Calculated properties

Rb5YbO4 (space group Pmmn, orthorhombic); r²SCAN; calculated bandgap energy: 1.00 eV
Cs2Ce2S5 (space group Cmce); HSE06; calculated bandgap energy: 1.46 eV
CeLuO3 (space group Pnma, orthorhombic); HSE06; calculated bandgap energy: 4.07 eV
BaLaNiSe3 (space group Cmcm, orthorhombic); HSE06; calculated bandgap energy: 1.39 eV
Pd3As2 (space group Ibam, orthorhombic); HSE06; calculated bandgap energy: 0.00 eV
C24H8O6 (space group P21/c); HSE06; calculated bandgap energy: 1.59 eV
Cs3Sr2USe6 (space group C2/m, monoclinic); HSE06; calculated bandgap energy: 2.34 eV
Cs5NpS6 (space group C2/m, monoclinic); HSE06; calculated bandgap energy: 1.86 eV
BaAgZnSn2 (space group I-4m2, tetragonal); r²SCAN; calculated bandgap energy: 0.00 eV
Eu2BN2I (space group R-3m); HSE06; calculated bandgap energy: 1.78 eV
Ni3Pd12Zn (space group P4/mmm, tetragonal); r²SCAN; calculated bandgap energy: 0.00 eV
MgCd2P2 (space group P-3m1, trigonal); HSE06; calculated bandgap energy: 0.94 eV